Calculated properties

* Mg₃ZnSi₂O₈ in R-3m, No. 166, +0.8% (0001) biaxial strain: PBEsol harmonic mean of the directional hole effective masses 1.397 m0